Simulation summary

CrCuAl₂ (P4/mmm, No. 123), Mn incorporated on the Cr sublattice, 1 out of 8
functional: r2SCAN
lattice constant a: 4.069 Å
lattice constant c: 3.252 Å
mean distance from the doped site to its 12 nearest neighbours: 2.692 Å
change in volume per atom: 0.370 %

Ga2AlP2As (P3m1), Sn substituting for P (site 3 of 4), 1 in 12
functional: HSE06
remark: doubtful: it includes the strain energy of another functional's geometry
substitution energy: 2.45 eV

Mg₂SiO₄ (P3̄m1, No. 164)
functional: vdW-DF2
calculated widest gap near the Fermi level: 5.000 eV
calculated gap between filled and empty levels: 5.000 eV
observed: Mg2SiO4 (forsterite, Pnma): band gap 8.4 eV (single crystal)

ZrF4 (I41/amd), Bi substituting for Zr, 1 in 8
functional: DD-r2SCANH
calculated widest gap near the Fermi level: 5.326 eV
calculated gap between filled and empty levels: 3.490 eV
net spin moment of the cell: 1 μB
largest spin moment on one atom: 0.241 μB

Hf₄C₃O (Cmmm, No. 65), neutral C self-interstitial, 32-atom supercell
functional: r2SCAN
density of states within about 0.4 eV of the Fermi level: 0.205 states/eV per atom

ZnGaAlS4 (I-4), Tl substituting for Zn, 1 in 5
functional: SCAN+rVV10
net spin moment of the cell: 0.999 μB
largest spin moment on one atom: 0.236 μB

Ga₆N₄PAs (P3m1, No. 156), neutral vacant Ga site (site 1 of 6), 36 atoms per supercell, pure elements as reference
functional: PBEsol
formation energy: 4.64 eV

Hf₂ZrAgN (P4/mmm, No. 123), neutral Hf on the Zr site, 30 atoms per supercell, pure elements as reference
functional: MACE-MPA-0 (machine-learned potential)
formation energy: 0.07 eV

PtTiAl₃ (P3m1, No. 156)
functional: SevenNet-l3i5 (machine-learned potential)
volume: 17.0 Å³ per atom

FeCo3 (P-3m1), (10-10) surface, 8.5 Å film
functional: HSE06
remark: doubtful
work function: 4.54 eV

Cs₂UO₄ (I4/mmm, No. 139)
functional: PBEsol
calculated band gap: 1.84 eV

HfPd₉Bi₂ (P4/mmm, No. 123)
functional: r2SCAN
density of states within about 0.4 eV of the Fermi level: 0.456 states/eV per atom

ordered PbSe₀.₅S₀.₅ (P4/mmm, No. 123), As incorporated on the Se sublattice, +0.75% (001) epitaxial strain, dopant fraction 1/8
functional: PBEsol
lattice constant a: 4.281 Å
lattice constant c: 5.969 Å
mean distance from the doped site to its 6 nearest neighbours: 2.962 Å
change in volume per atom: -0.426 %

Y₃InS(100) (Cmcm, No. 63), 5.8-Å-thick slab
functional: HISS
work function: 2.90 eV

Li₂SnF₆(001) (P4₂/mnm, No. 136), 13.8-Å-thick slab
functional: MS-PBEl
ionization potential: 8.79 eV

mullite-type Bi₂Al₄O₉, Zn incorporated on the Al sublattice (6-fold site), 1 out of 8
functional: r2SCAN
calculated widest gap near the Fermi level: 3.173 eV
calculated gap between filled and empty levels: 0.000 eV